First-principles data

crystal  symmetry  case  method  calculated band gap [eV]
Cs1 O4 Os1 Rb1 (100) surface  I-4  film 16.6 angstroms in thickness  HSEsol+SOC  2.24